DFT results

According to hybrid DFT (HSE06), V_O–2F complex near the interface of a-HfO2 on a-SiO2 (5.5 Å deep in a-HfO2, measured from interface 1) (remark: one site in one model; a lower structure may be missing; not checked against measurements) has an interstitial-F binding energy (positive if bound) relative to 2 separate F_i 4.7 Å into amorphous HfO2, Fermi energy at the a-HfO2 VBM of 2.34 eV and a BE (positive if bound) vs. 2 separate interstitial F 4.7 Å into a-HfO2, EF at the a-HfO2 gap centre of 2.34 eV.